Computed values

Formula & Symmetry & Theory & Colour parameter L* & Colour parameter a* & CIELAB b* & Chroma in the CIE L*a*b* colour space \\
\hline
LaCoGe3 & No. 107 & DFT-r2SCAN & 80 & -1 & 7 & 7 \\
FeZn3 & Pm-3m & DFT-r2SCAN & 75 & -1 & 1 & 1 \\
Y3TeSe2 & No. 164 & r²SCAN+rVV10 & 75 & 4 & 53 & 53 \\
VMnIrGa & I-4m2 & DFT-r2SCAN & 79 & -3 & -1 & 3 \\
TaNi4Zn5 & No. 123 & DFT-r2SCAN & 79 & 0.00 & 15 & 15 \\
WCoP & P21/m & DFT-r2SCAN & 77 & 0.00 & 2 & 2 \\
FeNi2Zn & No. 139 & DFT-r2SCAN & 83 & -1 & -1 & 2 \\
FeNi2CuN & No. 123 & DFT-r2SCAN & 73 & 4 & 3 & 5 \\
ZrTi2Ga & No. 10 & DFT-r2SCAN & 78 & 0.00 & 2 & 2 \\
La6CuZn5 & No. 71 & DFT-r2SCAN & 83 & -4 & -1 & 4 \\
Nb6CuGa & No. 200 & DFT-r2SCAN & 83 & 3 & 2 & 4 \\
CaMg2Ge2 & No. 129 & DFT-r2SCAN & 72 & -3 & -10 & 11 \\
Y3P2Te & No. 164 & DFT-r2SCAN & 57 & 3 & -9 & 9 \\
Mo12AlGe3 & No. 47 & DFT-r2SCAN & 81 & -1 & 0.00 & 1 \\
NbNiP2 & P63/mmc & DFT-r2SCAN & 75 & -5 & 10 & 11 \\
Mg5In6 & C2/m & DFT-r2SCAN & 93 & 0.00 & -1 & 1 \\